1. a 3-atom Ru cluster on α-cristobalite SiO2(101) with 4.9 NH2 per nm², lowest form found, unreacted with the surface: PBEsol (remark: the same calculation in r2SCAN+rVV10 missed its lab check; may include a change of the surface itself; rests on an intact structure that is metastable against reacting with the surface; the surface is metastable, as it has a lower form) per-atom energy with the bulk metal as zero 4.15 eV, mean adsorption energy per atom relative to free atoms (positive = exothermic) 3.61 eV
2. molybdenum cluster (n = 2) on a bare RuO₂(110) substrate, lowest-lying isomer found, unreacted with the support: PBEsol (remark: the same calculation in r2SCAN+rVV10 missed its lab check; a much lower form may have been missed; rests on an intact structure that is metastable against reacting with the surface; the slab's magnetism may be an artefact) per-atom energy with the bulk metal as zero 1.56 eV, mean adsorption energy per atom relative to free atoms (positive = exothermic) 5.56 eV
3. 5-atom cobalt cluster on the (111) surface of platinum, lowest-lying isomer found, unreacted with the support: r²SCAN+rVV10 (remark: this method missed its lab check; the program warned about an electronic state; the reference is hcp Co, though this method puts fcc lower) per-atom energy with the bulk metal as zero 0.49 eV
4. a 2-atom Al cluster on a free monolayer of MoS2, with one top S in 16 missing, lowest form found, unreacted with the surface: r²SCAN+rVV10 (remark: this method missed its lab check; the flat form isn't level) per-atom energy with the bulk metal as zero 0.63 eV, mean adsorption energy per atom relative to free atoms (positive = exothermic) 3.11 eV